a free-standing (100) film of 8 cation layers cut from tetragonal (P42/nmc) ZrO2, indexed on a 3.6 × 3.6 × 5.2 Å cell, with 3 × (O replaced by NH) on each face per 37 Å² cell | LDA on r2SCAN+rVV10 geometries (remark: not checked against measurements; it may have no barrier to the lower form; rough, as the bare film leaves this phase; only metastable) | ΔE_rxn of the bare slab with NH3, evolving H2O, per O exchanged for NH (negative if exothermic) 1.072 eV